Calculated properties

| compound | space group | case | method | remark | result |
|---|---|---|---|---|---|
| trigonal Ti2N | P-31m | - | PBEsol | - | C33 374.8 GPa; C44 85.65 GPa; Poisson's ratio (Voigt–Reuss–Hill average) 0.289; longitudinal sound velocity vl (polycrystalline) 8.356 km/s; transverse wave speed cT in a polycrystalline solid 4.553 km/s; Debye temperature from elastic wave velocities 662.0 K |
| trigonal Li2PbF6 | P-31m | - | PBEsol | - | ΔEf -2.42 eV atom⁻¹ |
| FePd2O6 | P-31m | - | r2SCAN | - | largest atomic spin magnetic moment 3.462 Bohr magnetons |
| monoclinic Pd2InSb | P21/c | (001) facet, film 12.3 angstroms in thickness | PBEsol | - | γ_surf 1.31 J/m2 |
| rhombohedral Ta5Nb2Ni6 | R-3m | (10-11) facet, film 12.5 angstroms in thickness | mBEEF | doubtful: it includes the strain energy of another functional's geometry | γ_surf 2.73 J/m2 |
| RhCo | P-3m1 | (10-10) surface, 4.5 Å film | SOGGA | - | work function φ 4.79 eV |
| BaS3 | Aea2 | (100) surface, 10.3 Å film | r2SCAN+D4 | - | ionization energy 4.44 eV |
| orthorhombic In2AlAs3 | Imm2 | (010) facet, film 18.9 angstroms in thickness | PBEsol | - | electron affinity (EA) 4.24 eV |